RPBE//rev-vdW-DF2 gives the reaction Ir(MeCp)(cod)* → Ir(cyclo[CCH2CH2CHCHCH2CH2CH])(MeCp)* + H* on Ir(211) precovered with 7.7 O per nm² (1.82 nm² cell, cod: 1,5-cyclooctadiene) (remark: an adsorbed state may be short-lived) a forward barrier Ea,fwd, referenced to the adsorbed reactant of 4.96 eV.
DFT (r2SCAN) gives the Sc_Al–Si_Al pair in 2H-aluminium nitride (q = +1) (remark: such values missed their lab check, which had only other elements) an initial-state chemical shift of the Al 2p binding energy with respect to the defect-free host, averaged over 2 atoms located 2.7 Å from the center of the defect of 0.60 eV, an initial-state Al 2p BE shift vs. pristine bulk (one atom at 3.5 Å from the defect center, lower-valued of 2 distinct environments there) of 0.38 eV, an Al 2p BE shift vs. defect-free bulk in the initial-state approximation (single atom 3.5 Å from the defect centre, higher-valued of 2 environments at this distance) of 0.61 eV, an initial-state Al 2p BE shift vs. pristine bulk (one atom at 4.1 Å from the defect center, lower-valued of 2 distinct environments there) of 0.32 eV, an initial-state Al 2p core-level binding energy shift relative to the pristine crystal, averaged over 3 atoms at 4.1 Å from the defect center (higher value of 2 inequivalent site types at that distance) of 0.59 eV and an initial-state Al 2p core-level binding energy shift relative to the pristine crystal for an atom 4.6 Å from the defect center of 0.44 eV.
DFT (r2SCAN) predicts that the antipolar Pbca phase of ZrO2 with Ba and Ta substituted on 3.12% and 6.25% of the cation sites, respectively (no applied stress, one SQS realization with cell contents Zr29Ta2BaO64) (remark: not checked against measurements) has a relative energy with respect to the ferroelectric Pca2_1 phase of -10.7 meV per formula unit.
ωB97X-D3(BJ) predicts that the gas-phase protolysis SiI2(CH3)2 + HI → SiI3CH3 + CH4 has an entropy of reaction at 298 K and 1 bar of -12.6 J/(mol K) and a zero-point energy correction to the reaction enthalpy of 8.5 kJ/mol.
RPBE//rev-vdW-DF2 gives AlH(CH3)2 adsorbed on Al/Ni-terminated NiAl(110) precovered with 3.0 Me-amd per nm² (1.64 nm² cell, Me-amd: N,N'-dimethylacetamidinate) (remark: a rough estimate, and no saddle) a penetration energy of the molecule through the preadsorbed layer vs. gas phase of 0.89 eV.
r²SCAN+rVV10 predicts that the non-polar Pbcn phase of HfO2 with 6.25% of the cations replaced by Gd and 1.56% of the O sites vacant for charge compensation (εxx = εyy = -2% referred to the polar phase's (001) plane, this phase's own lowest-energy orientation, one SQS realization, Hf30Gd2O63) has a mean Bader charge on Gd atoms of 2.21 e, a mean Bader charge on Hf atoms of 2.73 e and a mean Bader charge on O atoms of -1.37 e.
r²SCAN on HSE06 geometries gives the N_O–Ta_Hf pair in ordered Hf0.5Zr0.5O2 (space group Pc, #7) (polar orthorhombic phase, Hf and Zr in alternate (001) planes, charge -1, spin 1/2, on the O site with 2 Hf and 2 Zr at a mean 2.19 Å, about C1 symmetry, nucleus: O with 1 Hf at 2.01 Å, 1 Ta at 2.14 Å and 1 Zr at 2.15 Å, 2.14 Å from the atom with the most spin) a quadrupolar coupling constant χ of oxygen-17 of 2.02 MHz and a local spin population from Voronoi analysis of 0.039 electrons.
r²SCAN+rVV10 predicts that the band of the bend of H bonded to two Si (mixed with the bend of SiH bonded to two Si; the higher in wavenumber of 2 such; one mode per cell) at the reacting site after the step H* + H* → H2(g) (with both atoms from the first of two neighbouring top atoms that aren't dimerised (SiH-H and SiH-H); each site atom also has an outer H) on H:Si(001)-2×1 (2.4 nm² supercell) (remark: not checked against measurements; the product may have lower forms) has a per-cell infrared absorption intensity for light polarized normal to the surface of 0.7 km/mol.
r²SCAN+rVV10 gives a C atom (in a molecule with no bond to the surface; bonded to 3 H and C) of intact adsorbed BuNH2 on hydroxylated α-Al2O3(0001) surface with 15.3 bridging OH groups per nm² (at a coverage of 0.73/nm²) a length of the C–H bond of 1.09 Å, a d(C–C) of 1.52 Å and a Δz above the uppermost heavy atom of the adsorbate-free surface of 3.4 Å.
DFT (r2SCAN) gives heavily doped InGaZnO4 (R3m) in which 1.4×10²¹ vanadium atoms per cm³ replace 11.1% of the gallium atoms (Ga and Zn ordered into separate layers, periodic C1h impurity centers in the neutral charge state, lattice vectors from r2SCAN before doping, SOC off) (remark: not checked against measurements; another form is close in energy, and other methods may prefer it) a conduction band velocity normalized to the undoped band's at the level one electron per dopant would reach (corrected for the dopant array's band folding) of 0.86, a Bloch spectral weight of the unfolded CB where EF would lie if each dopant donated one electron of 80 %, a V character of the CB (at EF for 1 e⁻ per dopant) of 13 % and a CB weight on replaced host atom (undoped, at EF for n = N_dopant) of 1.8 %.
PBEsol ΔSCF on r²SCAN+rVV10 geometries predicts that a Hf atom (bonded to 4 I, and to 2 O of the surface) of intact adsorbed HfI4 on bare monoclinic HfO2(-111) (coverage 0.76 per nm²) (remark: its lab check passed, but had no case like this; less sure for a transition metal in a compound) has a Hf 4f7/2 CLS relative to the substrate component of 0.28 eV.
PBE0-D3(BJ)/SMD//B3LYP-D4 predicts that cleavage of B-O in B(OH)2-OSi(OH)3 (cluster model for borosilicate glass) by HF2⁻/NH4⁺ in aqueous media (with 3 extra water molecules treated explicitly, 1 mol L⁻¹ preassembled etchant, via an associative pathway) (remark: this method missed its lab check) has a ΔG of the first intermediate (adduct) vs. separated reactants at 25 °C of 8.6 kJ/mol.